DFT results

Ba₂Sb₂O₂Se₃ [C2/m, No. 12]
functional: r²SCAN
r2SCAN gap without the coupling: 1.19 eV

C₂H₆KO₆P [P2₁/c, No. 14]
functional: r²SCAN
r2SCAN gap without the coupling: 5.70 eV

Ac₂AgCsF₈ [P2/m, No. 10]
functional: r²SCAN
r2SCAN gap without the coupling: 3.62 eV

Ga₂GeBr₆Cl₂ [P-3, No. 147]
functional: r²SCAN
r2SCAN gap without the coupling: 3.06 eV